crystal; space group; functional; result
BiAlRhO6; P-31c; r2SCAN; "electrons per atom (filled shells, Bi 6s) 1.2; band centre from the Fermi level (filled shells, Bi 6s) -9.74 eV; electrons per atom (filled shells, Bi 6p) 1.1; band centre from the Fermi level (filled shells, Bi 6p) -5.33 eV; electrons per atom (filled shells, Al 3p) 0.6; band centre from the Fermi level (filled shells, Al 3p) -4.83 eV"
MoPt12Ga3; P4/mmm; r2SCAN; "electrons per atom (filled shells, Mo 4d) 5.0; band centre from the Fermi level (filled shells, Mo 4d) -3.69 eV; electrons per atom (filled shells, Pt 5d) 8.9; band centre from the Fermi level (filled shells, Pt 5d) -3.67 eV; electrons per atom (filled shells, Ga 4s) 1.3; band centre from the Fermi level (filled shells, Ga 4s) -7.05 eV"
La4Sn2O; I4/mmm; r2SCAN; "electrons per atom (filled shells, Sn 5p) 3.1; band centre from the Fermi level (filled shells, Sn 5p) -1.58 eV; electrons per atom (filled shells, O 2p) 4.7; band centre from the Fermi level (filled shells, O 2p) -5.23 eV"
La3Ni4Ga2; C2/m; r2SCAN; "electrons per atom (filled shells, Ga 4s) 1.2; band centre from the Fermi level (filled shells, Ga 4s) -6.90 eV; electrons per atom (filled shells, Ga 4p) 2.4; band centre from the Fermi level (filled shells, Ga 4p) -2.55 eV"
Ca2CoSbO6; P21/m; r2SCAN+U; "electrons per atom (filled shells, O 2p) 5.2; band centre from the valence band top (filled shells, O 2p) -2.19 eV"
C6H16Cu2N2O12; P-1; r2SCAN+rVV10; "electrons per atom (filled shells, N 2p) 3.6; band centre from the valence band top (filled shells, N 2p) -4.22 eV; electrons per atom (filled shells, H 1s) 0.4; band centre from the valence band top (filled shells, H 1s) -6.92 eV; electrons per atom (filled shells, Cu 3d) 9.2; band centre from the valence band top (filled shells, Cu 3d) -1.73 eV"
La8FePd2; C2/m; r2SCAN; "electrons per atom (filled shells, La 5d) 2.2; band centre from the Fermi level (filled shells, La 5d) -1.25 eV; electrons per atom (filled shells, La 4f) 0.1; band centre from the Fermi level (filled shells, La 4f) -1.28 eV; electrons per atom (filled shells, Fe 3d) 7.0; band centre from the Fermi level (filled shells, Fe 3d) -1.54 eV"
NiCu; P4/nmm; r2SCAN; "electrons per atom (filled shells, Ni 3d) 8.8; band centre from the Fermi level (filled shells, Ni 3d) -2.14 eV; electrons per atom (filled shells, Cu 3d) 9.8; band centre from the Fermi level (filled shells, Cu 3d) -3.01 eV"
BaLa2VN4; Cmcm; r2SCAN; "electrons per atom (filled shells, V 3d) 3.2; band centre from the Fermi level (filled shells, V 3d) -4.20 eV; electrons per atom (filled shells, N 2p) 4.1; band centre from the Fermi level (filled shells, N 2p) -3.58 eV"
La3AsO3; C2/m; r2SCAN; "electrons per atom (filled shells, As 4p) 4.0; band centre from the valence band top (filled shells, As 4p) -1.37 eV; electrons per atom (filled shells, O 2p) 4.7; band centre from the valence band top (filled shells, O 2p) -4.21 eV"
Sc2VO4(AsO4); I-4m2; r2SCAN; "electrons per atom (filled shells, Sc 3d) 1.1; band centre from the valence band top (filled shells, Sc 3d) -2.66 eV; electrons per atom (filled shells, V 3d) 2.9; band centre from the valence band top (filled shells, V 3d) -3.20 eV; electrons per atom (filled shells, As 4s) 0.5; band centre from the valence band top (filled shells, As 4s) -8.23 eV"
Ba6ZnCo5Si6O24; P1; r2SCAN+U; "electrons per atom (filled shells, Ba 5p) 5.9; band centre from the valence band top (filled shells, Ba 5p) -11.21 eV; electrons per atom (filled shells, Zn 3d) 9.9; band centre from the valence band top (filled shells, Zn 3d) -4.76 eV; electrons per atom (filled shells, Co 3d) 7.2; band centre from the valence band top (filled shells, Co 3d) -2.44 eV"
NbW6Mo3; P21/m; r2SCAN; "electrons per atom (filled shells, Nb 4d) 4.3; band centre from the Fermi level (filled shells, Nb 4d) -2.68 eV; electrons per atom (filled shells, W 5d) 4.9; band centre from the Fermi level (filled shells, W 5d) -2.95 eV; electrons per atom (filled shells, Mo 4d) 5.2; band centre from the Fermi level (filled shells, Mo 4d) -3.02 eV"
Hf4CuGa3; Pmm2; r2SCAN; "electrons per atom (filled shells, Ga 4p) 2.5; band centre from the Fermi level (filled shells, Ga 4p) -2.70 eV"
Gd2InGe2; P4/mbm; r2SCAN; "electrons per atom (filled shells, Gd 5d) 2.2; band centre from the Fermi level (filled shells, Gd 5d) -2.52 eV; electrons per atom (filled shells, Gd 4f) 7.1; band centre from the Fermi level (filled shells, Gd 4f) -5.55 eV; electrons per atom (filled shells, In 5s) 1.1; band centre from the Fermi level (filled shells, In 5s) -5.62 eV"
Li4P2O7; C2/c; r2SCAN; "electrons per atom (filled shells, P 3p) 1.1; band centre from the valence band top (filled shells, P 3p) -4.71 eV; electrons per atom (filled shells, O 2p) 5.1; band centre from the valence band top (filled shells, O 2p) -2.37 eV"
Pr2CoPtO6; P21/c; r2SCAN+U; "electrons per atom (filled shells, Pr 5d) 1.2; band centre from the valence band top (filled shells, Pr 5d) -3.62 eV; electrons per atom (filled shells, Co 3d) 7.2; band centre from the valence band top (filled shells, Co 3d) -2.93 eV; electrons per atom (filled shells, Pt 5d) 7.7; band centre from the valence band top (filled shells, Pt 5d) -3.75 eV"
Hg2Tl6Te3; P-1; r2SCAN+rVV10; "electrons per atom (filled shells, Hg 5d) 9.9; band centre from the Fermi level (filled shells, Hg 5d) -7.41 eV; electrons per atom (filled shells, Tl 6s) 1.8; band centre from the Fermi level (filled shells, Tl 6s) -5.85 eV; electrons per atom (filled shells, Tl 6p) 1.3; electrons per atom (filled shells, Te 5s) 1.8"
K2Li2HfS4; C2/m; r2SCAN; "electrons per atom (filled shells, K 3p) 6.0; band centre from the valence band top (filled shells, K 3p) -13.28 eV; electrons per atom (filled shells, Hf 5d) 2.5; electrons per atom (filled shells, S 3p) 5.1; band centre from the valence band top (filled shells, S 3p) -1.76 eV"
Rb2BeI4; P21/m; r2SCAN+rVV10; "electrons per atom (filled shells, Rb 4p) 6.0; band centre from the valence band top (filled shells, Rb 4p) -9.93 eV; electrons per atom (filled shells, I 5p) 5.4; band centre from the valence band top (filled shells, I 5p) -1.18 eV"
LaZn2Al3; P6/mmm; r2SCAN; "electrons per atom (filled shells, Al 3p) 2.5; band centre from the Fermi level (filled shells, Al 3p) -3.59 eV"
LiBaGaSb2; I-4m2; r2SCAN+rVV10; "electrons per atom (filled shells, Ba 5p) 6.0; band centre from the valence band top (filled shells, Ba 5p) -14.29 eV; electrons per atom (filled shells, Ga 4s) 1.2; band centre from the valence band top (filled shells, Ga 4s) -7.08 eV; electrons per atom (filled shells, Ga 4p) 2.1; electrons per atom (filled shells, Sb 5s) 1.6"
CaFeNb2N4; Cmcm; r2SCAN; "electrons per atom (filled shells, Fe 3d) 6.4; band centre from the Fermi level (filled shells, Fe 3d) -3.32 eV; electrons per atom (filled shells, Nb 4d) 3.3; band centre from the Fermi level (filled shells, Nb 4d) -4.45 eV; electrons per atom (filled shells, N 2p) 4.2; band centre from the Fermi level (filled shells, N 2p) -4.87 eV"
Hf6Sn2B; P-62m; r2SCAN; "electrons per atom (filled shells, Sn 5p) 3.0; band centre from the Fermi level (filled shells, Sn 5p) -2.91 eV"